TaVGe in P-62m
functional: r2SCAN
total magnetic moment per atom: 0.42 μ_B/atom

V2GaSn2 in Cmce
functional: PBE
total magnetic moment per atom: 0.00 μ_B/atom

infinite-layer YNiO2 in P4/mmm
functional: HSEsol
remark: doubtful
total magnetic moment per atom: 0.24 μ_B/atom

VPt3 in Pm-3m
functional: PBEsol
remark: doubtful
total magnetic moment per atom: 0.31 μ_B/atom
measured: saturation moment per atom 0.0253 μB (Cu3Au type, atomically ordered)